Computed values

compound, symmetry, method, result
Cs₂Ag₂SiC₃, #25, DFT (r2SCAN), mean distance from Si to its nearest neighbour 1.651 Å
CGe₂Pb₂Si₃, #5, DFT (r2SCAN), mean distance from Si to its nearest neighbour 2.059 Å; mean distance from Pb to its nearest neighbour 2.420 Å